Simulation summary

With DFT-HSE06, we obtain for Cl on O's site in amorphous In-Ga-Zn oxide (In:Ga:Zn = 1:2:1) (at an O site originally bonded to Zn at 1.99 Å, In at 2.16 Å, Ga at 2.18 Å, In at 2.23 Å, Fermi level at the conduction band minimum, against ½Cl2 and ½O2) (remark: a learned potential made the glass; not checked against measurements; one site in one model) an energy of formation for charge state +1 of 2.00 eV.
With transition-state theory on r2SCAN+rVV10, we obtain for the reaction HfCp(NMe2)3 → C11H22HfN3* + H* (by C-H scission; HfCp(NMe2)3 = (cyclopentadienyl)tris(dimethylamido)hafnium) at a full inhibitor layer of butylamine (bound by BuNH2 → C4H10N* + ½ H2; 6.1 per nm²) on bare Cu(111) slab (1.48 nm² cell, gas at 10 Pa) (remark: not checked against measurements; a surface atom is drawn up, over an unknown barrier; from a constrained structure, not a true saddle; with estimated vibrations) a log₁₀ of the Arrhenius prefactor for the surface reaction starting from the adsorbed state, in s⁻¹, at 250 °C of 12.7 and a log k (base 10, k in s⁻¹) for the surface reaction from the adsorbed state at 250 °C of -29.4.
Calculations on the reaction [C5H4N]* + Ru(PhEt)(Et-chd) → [C5H4N]Ru(PhEt)* + Et-chd (Ru(PhEt)(Et-chd) = (1-ethyl-1,4-cyclohexadiene)(ethylbenzene)ruthenium) at a full inhibitor layer of pyridine (bound by pyridine → C5H4N* + ½ H2; 4.5 per nm²), less one molecule per cell, on clean (100) surface of TiN (1.78 nm² cell) with rev-vdW-DF2//r2SCAN+rVV10 (remark: not checked against measurements; from a constrained structure, not a true saddle; its electronic state is in doubt) yield an activation barrier relative to the adsorbed state of 5.35 eV.
With transition-state theory on optB88-vdW//r2SCAN+rVV10, we obtain for MoCl5 adsorbed on a full inhibitor layer of dichlorodimethylsilane (bound by SiMe2Cl2 + H* → SiC2H6Cl* + HCl; 3.6 per nm²), less one molecule per cell, on amorphous Al2O3 with 7.2 OH per nm² (1.11 nm² cell) (remark: not checked against measurements; one patch of a glass that a learned potential made; the slab has a lower form; with estimated vibrations) an Arrhenius activation energy for molecular desorption (400 °C) of 0.73 eV, a 250 °C rate constant for desorption as the intact molecule, as log10(k/s⁻¹) of 9.5, a 400 °C rate constant for desorption as the intact molecule, as log10(k/s⁻¹) of 11.1 and a 550 °C rate constant for desorption as the intact molecule, as log10(k/s⁻¹) of 12.1.
Calculations on gaseous CH3NHCCH with PBE0-D3(BJ) yield a molecular dipole moment of 1.85 D, an ε_HOMO of -6.25 eV, a calculated HOMO/LUMO gap, ΔE(H-L) of 5.99 eV, a zero-point energy (ZPE) of 192.2 kJ/mol and a standard-state entropy at 298 K of 296 J/(mol K).
With r2SCAN+rVV10, we obtain for the band of the Si-H stretch of SiH bonded to three C (5 modes per cell) at the reacting site before the step Si-H* + MoO2Cl2 → Si-MoO2Cl* + HCl on (0001)-oriented SiC (4H polytype) with one hydrogen atom bonded to each uppermost silicon atom (1.0 nm² cell) an average length of the stretching bonds of 1.490 Å and a Cartesian force constant of the bonded pair projected onto the bond axis of 15.8 eV/Å².
Calculations on Hf_i in monoclinic HfO2 (net spin 1 μB at charge +3 and 0 μB at charge +2) with DD-r2SCAN yield a (+3/+2) CTL above the VBM of 4.53 eV and a (+3/+2) CTL below the CBM of 2.05 eV.
Calculations on gaseous SiH3OO (name: silylperoxyl radical) with ωB97X-D3(BJ) yield an energy of zero-point vibrations of 0.843 eV, an ω_min (harmonic) of 192 cm-1 and a highest ν_harm of 2308 cm-1.
Calculations on one cobalt atom on an unsupported 1H-MoSe2 monolayer with two neighbouring columns of selenium removed (where it lands) with r2SCAN+rVV10 (remark: the spin state depends on the k-mesh) yield a Hirshfeld atomic spin moment, Co of 1.69 μ_B and a M_tot of 1 μ_B.
With DFT (LDA), we obtain for Zr-doped rutile TiO2 (2 Zr replacing Ti in 8 formula units) (one quasi-random cell, stress-free, space group P1, the ideal rutile cell's axes a ≤ b, single domain at 0 K and fixed strain) (remark: the same calculation in r2SCAN+rVV10 missed its lab check; a very soft mode makes the permittivity uncertain along one axis; the cell is polar, so this may be a frozen ferroelectric's response; undoped rutile TiO2 comes out much too soft) an average static dielectric constant of 188, an εs along a of 209, a static permittivity in the b direction of 248 and a static relative permittivity along the c axis of 108.
Calculations on an unsupported (111) nanosheet comprising 5 cationic layers of orthorhombic Pca21-Hf0.5Zr0.5O2 (polar axis c, Hf and Zr in alternate planes, 1×2 cell, with 1 × (OH⁻ added on the positive face and H⁺ added on the negative face) per 91 Å² cell) with r2SCAN+rVV10 (remark: not checked against measurements) yield a mean cation–O bond length for 2-coordinate O on the positively polarized surface of 2.02 Å, an average Bader charge of 2-fold coordinated O on the positive polar surface of -1.28 e, a mean cation–O bond length for 3-coordinate O on the positively polarized surface of 2.17 Å, an average Bader charge of 3-fold coordinated O on the positive polar surface of -1.33 e, a mean cation–O bond length for 4-coordinate O on the positively polarized surface of 2.19 Å and an average Bader charge of 4-fold coordinated O on the positive polar surface of -1.35 e.
Calculations on a substrate-free layer, 0.61 nm thick, parallel to the (110) plane of NiAl in Pm-3m (3 atomic layers, with 8.6 Cl atoms/nm² adsorbed in an ordered layer on the top face, 300 K, current along [001], by projection on atomic spheres) with DFT-r2SCAN (remark: the adsorbed atoms are so close that they probably repel and overlap) yield a fraction of the ballistic conductance carried by the adsorbed Cl atoms of 3.1 %, a proportion of the total ballistic conductance G_bal on the Al and Ni atoms of plane 1 from the top of 31.1 %, a proportion of the total ballistic conductance G_bal on the Al and Ni atoms of plane 2 from the top of 31.5 % and a proportion of the total ballistic conductance G_bal on the Al and Ni atoms of plane 3 from the top of 34.3 %.
With harmonic transition-state theory on r2SCAN+rVV10//rev-vdW-DF2, we obtain for CH3F* → CH3* + F* on Ru(0001) (remark: the same calculation in rev-vdW-DF2 missed its lab check on barriers) a log10(k1/s⁻¹), forward step, T = 200 °C of -0.9, a log10(k1/s⁻¹), forward step, T = 300 °C of 1.3, a log10(k1/s⁻¹), forward step, T = 400 °C of 2.8, a log10 of the site-normalized backward rate constant in s⁻¹ at unit coverages, 300 °C of -11.0 and a log10 of the reactive sticking coefficient at 300 °C of -9.9.
Calculations on the gas-phase dissociative ionization e⁻ + InMe(vinyl) → In(vinyl)⁺ + CH3 + 2 e⁻ with B2GP-PLYP-D3(BJ)//ωB97X-D3(BJ) (remark: not checked against measurements) yield a thermodynamic energy threshold E_thr at 0 K of 8.44 eV.
Calculations on the gas-phase dissociative electron attachment e⁻ + Ge(iPr)Cl3 → GeCl3 + iPr⁻ with B2GP-PLYP-D3(BJ)//ωB97X-D3(BJ) (remark: not checked against measurements) yield a thermodynamic energy threshold E_thr at 0 K of 3.54 eV.
Calculations on NH2O⁻-induced Si–C bond scission in SiF3–CH3 (low-k OSG cluster model) in aqueous solution (3 further explicit waters, etchant at 1 mol/L, associative path) with DLPNO-CCSD(T)/CBS//B3LYP-D4 plus ωB97M-V/SMD solvation (remark: this method missed its lab check) yield a Gibbs free energy of the product complex relative to the separated reactants at 25 °C of -146.2 kJ/mol.